Computed values

Task: estimate the r2SCAN result for the B1 Cu1 Ir2(10$\bar{1}$1) surface (P6$_3$/mmc, No. 194).
Answer: surface energy 2.22 J/m2

Task: estimate the r2SCAN+rVV10 result for the Ca1 Se1 Sn1 Te1(111) surface (P4/mmm, No. 123).
Answer: surface energy 0.46 J/m2

Q: What does r2SCAN give for the (001) surface of Ca2HfO4 (Pbca)?
A: The surface energy is 1.00 J/m2.

Q: What does r2SCAN give for the Ca3 N6 Si2 Sr2(11$\bar{2}$) surface (C2/c, No. 15)?
A: The surface energy is 1.14 J/m2.

Task: estimate the r2SCAN result for the As2 Cu2 Th1(0001) surface (P$\bar{3}$m1, No. 164).
Answer: surface energy 0.48 J/m2

Q: What does r2SCAN give for the Be11 Ni1 Se12(311) surface (Fdd2, No. 43) (remark: perhaps lowered by a distortion)?
A: The surface energy is 0.19 J/m2.

Q: What does r2SCAN give for the CsCl-type LaZn(110) surface (Pm$\bar{3}$m, No. 221)?
A: The surface energy is 0.83 J/m2.

Task: estimate the r2SCAN+rVV10 result for the (21$\bar{3}$0) facet of SiP$_2$O$_7$ (silicon pyrophosphate) (P6$_3$/m, No. 176) (remark: perhaps lowered by a distortion).
Answer: surface energy 1.27 J/m2

Task: estimate the r2SCAN+D4 result for the N1 Ra2(01$\bar{1}$1) surface (P$\bar{3}$m1, No. 164).
Answer: surface energy 0.26 J/m2

Q: What does r2SCAN give for the Mg16 O1 Te31 Zn16(010) surface (Cmm2, No. 35)?
A: The surface energy is 0.33 J/m2.

Q: What does r2SCAN give for the Ca7 Ge6 La4(100) surface (C2/m, No. 12) (same orientation, cut at a different position)?
A: The surface energy is 0.63 J/m2.

Task: estimate the r2SCAN+rVV10 result for the As4 Cd1 Mg1 Sn2(121) surface (I$\bar{4}$, No. 82).
Answer: surface energy 0.76 J/m2

Task: estimate the r2SCAN result for the (001) surface of Ba6Hf4O13 (P4/mmm).
Answer: surface energy 0.52 J/m2

Task: estimate the r2SCAN result for the Nb1 Ta1(111) surface (P4/nmm, No. 129).
Answer: surface energy 2.66 J/m2

Task: estimate the r2SCAN result for the Cu2 Pr4 Te3(112) surface (C2/m, No. 12) (remark: perhaps lowered by a distortion).
Answer: surface energy 0.60 J/m2

Q: What does r2SCAN give for the Ga2 N4 Zn3(0001) surface (P6$_3$/mmc, No. 194) (remark: may be polar)?
A: The surface energy is 1.17 J/m2.

Q: What does r2SCAN give for the (301) surface of Pt8Sb (I4/mmm)?
A: The surface energy is 1.42 J/m2.

Task: estimate the r2SCAN result for the β-divanadium nitride(10$\bar{1}$1) surface (P$\bar{3}$1m, No. 162).
Answer: surface energy 2.95 J/m2

Task: estimate the r2SCAN result for the La16 O25(1$\bar{3}$1) surface (P1, No. 1).
Answer: surface energy 0.76 J/m2

Task: estimate the r2SCAN result for the Ir1 Ni1(103) surface (Pnma, No. 62).
Answer: surface energy 2.35 J/m2

Q: What does r2SCAN give for the (211) surface of SrSiAs2 (I-42d)?
A: The surface energy is 0.70 J/m2.

Task: estimate the r2SCAN result for the (100) surface of L10 NiPt (P4/mmm).
Answer: surface energy 2.26 J/m2

Q: What does r2SCAN give for the Cd12 In1 N1 Te15 Zn3(10$\bar{1}$1) surface (R3m, No. 160)?
A: The surface energy is 0.28 J/m2.

Q: What does r2SCAN give for the (001) surface of Ti2GaGe3 (Pmma)?
A: The surface energy is 1.21 J/m2.